Calculations on ordered In0.75Al0.25As in P-43m, cubic with r2SCAN+rVV10 yield a rigidity modulus of 32 GPa and a Young's modulus of elasticity of 82 GPa.
With r²SCAN, we obtain for the (001) surface of LiDy2Ir2 in Immm an E_vac − EF of 2.57 eV.
Calculations on triplite-type Co2(PO4)F in C2/c with r2SCAN+U yield a net spin moment of 0.00 μB per atom.
Calculations on ScCoSn in Pnma, orthorhombic with r²SCAN yield a D_calc of 6.65 g/cm3, an energy relative to competing phases of 22 meV/atom, a cohesive energy Ec of 4.46 eV atom⁻¹ and a density of states at the Fermi level of 0.32 per eV per atom.